Calculated properties

Task: estimate the G0W0 from r2SCAN result for PbSn2As2 (R-3m).
Answer: G0W0 electron lifetime at 2 eV 11.9 fs, λ<sub>IMFP</sub> of electrons at an energy of 2 eV (G0W0) 16.3 nm, λ<sub>IMFP</sub> of electrons at an energy of 5 eV (G0W0) 2.3 nm, G0W0 hole lifetime at 2 eV 11.4 fs and hole λ<sub>inel</sub> (2 eV, G₀W₀) 9.3 nm

Q: What does G0W0 from r2SCAN give for Ga4Sn (R-3m)?
A: The G0W0 electron lifetime at 2 eV is 11.0 fs, the λ<sub>IMFP</sub> of electrons at an energy of 2 eV (G0W0) is 16.5 nm, the λ<sub>IMFP</sub> of electrons at an energy of 5 eV (G0W0) is 3.5 nm, the G0W0 hole lifetime at 2 eV is 10.8 fs and the hole λ<sub>inel</sub> (2 eV, G₀W₀) is 13.6 nm.

Q: What does G0W0 from r2SCAN give for MgCu3 (Pm-3m)?
A: The G0W0 electron lifetime at 2 eV is 11.0 fs, the λ<sub>IMFP</sub> of electrons at an energy of 2 eV (G0W0) is 13.5 nm, the λ<sub>IMFP</sub> of electrons at an energy of 5 eV (G0W0) is 2.9 nm, the G0W0 hole lifetime at 2 eV is 22.8 fs and the hole λ<sub>inel</sub> (2 eV, G₀W₀) is 4.4 nm.

Task: estimate the G0W0 from r2SCAN result for rhombohedral In<sub>4</sub>Sb<sub>3</sub> (R-3m, #166) (start: r²SCAN).
Answer: G0W0 electron lifetime at 2 eV 11.5 fs, λ<sub>IMFP</sub> of electrons at an energy of 2 eV (G0W0) 9.3 nm, G0W0 hole lifetime at 2 eV 4.6 fs, hole λ<sub>inel</sub> (2 eV, G₀W₀) 3.8 nm and λ<sub>IMFP</sub> of electrons at an energy of 5 eV (G0W0) 2.9 nm

Q: What does G0W0 from r2SCAN give for cubic TiNiZn<sub>2</sub> (Fm-3m, #225)?
A: The G0W0 electron lifetime at 2 eV is 2.2 fs, the λ<sub>IMFP</sub> of electrons at an energy of 2 eV (G0W0) is 1.2 nm, the λ<sub>IMFP</sub> of electrons at an energy of 5 eV (G0W0) is 0.6 nm, the G0W0 hole lifetime at 2 eV is 3.8 fs and the hole λ<sub>inel</sub> (2 eV, G₀W₀) is 0.6 nm.

Q: What does G0W0 from r2SCAN give for rhombohedral Bi<sub>3</sub>Po<sub>2</sub>Te<sub>2</sub> (R-3m, #166) (start: r²SCAN)?
A: The G0W0 electron lifetime at 2 eV is 5.3 fs, the λ<sub>IMFP</sub> of electrons at an energy of 2 eV (G0W0) is 3.8 nm, the G0W0 hole lifetime at 2 eV is 12.0 fs, the hole λ<sub>inel</sub> (2 eV, G₀W₀) is 8.8 nm and the λ<sub>IMFP</sub> of electrons at an energy of 5 eV (G0W0) is 2.5 nm.

Task: estimate the G0W0 from r2SCAN result for cubic SbTe<sub>3</sub> (Im-3m, #229).
Answer: G0W0 electron lifetime at 2 eV 5.8 fs, λ<sub>IMFP</sub> of electrons at an energy of 2 eV (G0W0) 7.3 nm, λ<sub>IMFP</sub> of electrons at an energy of 5 eV (G0W0) 3.5 nm, G0W0 hole lifetime at 2 eV 7.5 fs and hole λ<sub>inel</sub> (2 eV, G₀W₀) 8.1 nm

Q: What does G0W0 from r2SCAN give for hexagonal Ba<sub>3</sub>P (P6<sub>3</sub>/mcm, #193) (start: r²SCAN)?
A: The G0W0 electron lifetime at 2 eV is 1.5 fs, the λ<sub>IMFP</sub> of electrons at an energy of 2 eV (G0W0) is 0.4 nm, the G0W0 hole lifetime at 2 eV is 4.9 fs, the hole λ<sub>inel</sub> (2 eV, G₀W₀) is 0.6 nm and the λ<sub>IMFP</sub> of electrons at an energy of 5 eV (G0W0) is 0.3 nm.

Q: What does G0W0 from r2SCAN give for trigonal BiTe<sub>2</sub> (P-3m1, #164)?
A: The G0W0 electron lifetime at 2 eV is 11.5 fs, the λ<sub>IMFP</sub> of electrons at an energy of 2 eV (G0W0) is 11.6 nm, the λ<sub>IMFP</sub> of electrons at an energy of 5 eV (G0W0) is 2.9 nm, the G0W0 hole lifetime at 2 eV is 4.1 fs and the hole λ<sub>inel</sub> (2 eV, G₀W₀) is 4.5 nm.

Q: What does G0W0 from r2SCAN give for MnP-type PtGe (start: r²SCAN)?
A: The G0W0 electron lifetime at 2 eV is 9.3 fs, the λ<sub>IMFP</sub> of electrons at an energy of 2 eV (G0W0) is 7.1 nm, the G0W0 hole lifetime at 2 eV is 13.0 fs, the hole λ<sub>inel</sub> (2 eV, G₀W₀) is 5.6 nm and the λ<sub>IMFP</sub> of electrons at an energy of 5 eV (G0W0) is 2.3 nm.

Task: estimate the G0W0 from r2SCAN result for AgCd3 (Pmmn) (start: r²SCAN).
Answer: G0W0 electron lifetime at 2 eV 16.9 fs, λ<sub>IMFP</sub> of electrons at an energy of 2 eV (G0W0) 22.4 nm, G0W0 hole lifetime at 2 eV 13.5 fs, hole λ<sub>inel</sub> (2 eV, G₀W₀) 18.2 nm and λ<sub>IMFP</sub> of electrons at an energy of 5 eV (G0W0) 5.1 nm

Q: What does G0W0 from r2SCAN give for tetragonal Ag<sub>2</sub>HgCd<sub>2</sub> (I4/mmm, #139)?
A: The G0W0 electron lifetime at 2 eV is 18.7 fs, the λ<sub>IMFP</sub> of electrons at an energy of 2 eV (G0W0) is 26.0 nm, the λ<sub>IMFP</sub> of electrons at an energy of 5 eV (G0W0) is 5.2 nm, the G0W0 hole lifetime at 2 eV is 14.5 fs and the hole λ<sub>inel</sub> (2 eV, G₀W₀) is 17.6 nm.

Q: What does G0W0 from r2SCAN give for monoclinic ordered Ta<sub>0.5</sub>Nb<sub>0.5</sub>N (Pm, #6) (start: r²SCAN)?
A: The G0W0 electron lifetime at 2 eV is 12.2 fs, the λ<sub>IMFP</sub> of electrons at an energy of 2 eV (G0W0) is 3.4 nm, the G0W0 hole lifetime at 2 eV is 16.6 fs, the hole λ<sub>inel</sub> (2 eV, G₀W₀) is 5.1 nm and the λ<sub>IMFP</sub> of electrons at an energy of 5 eV (G0W0) is 0.7 nm.

Task: estimate the G0W0 from r2SCAN result for cubic HgTe<sub>3</sub> (Im-3m, #229).
Answer: G0W0 electron lifetime at 2 eV 6.9 fs, λ<sub>IMFP</sub> of electrons at an energy of 2 eV (G0W0) 8.5 nm, λ<sub>IMFP</sub> of electrons at an energy of 5 eV (G0W0) 3.3 nm, G0W0 hole lifetime at 2 eV 6.9 fs and hole λ<sub>inel</sub> (2 eV, G₀W₀) 6.9 nm

Task: estimate the G0W0 from r2SCAN result for NbIn4 (Im-3m) (start: r²SCAN).
Answer: G0W0 electron lifetime at 2 eV 7.8 fs, λ<sub>IMFP</sub> of electrons at an energy of 2 eV (G0W0) 3.1 nm, G0W0 hole lifetime at 2 eV 2.4 fs, hole λ<sub>inel</sub> (2 eV, G₀W₀) 1.6 nm and λ<sub>IMFP</sub> of electrons at an energy of 5 eV (G0W0) 1.4 nm

Q: What does G0W0 from r2SCAN give for Au5HgSi (P4/mmm) (start: r²SCAN)?
A: The G0W0 electron lifetime at 2 eV is 12.8 fs, the λ<sub>IMFP</sub> of electrons at an energy of 2 eV (G0W0) is 13.0 nm, the G0W0 hole lifetime at 2 eV is 15.2 fs, the hole λ<sub>inel</sub> (2 eV, G₀W₀) is 12.7 nm and the λ<sub>IMFP</sub> of electrons at an energy of 5 eV (G0W0) is 2.7 nm.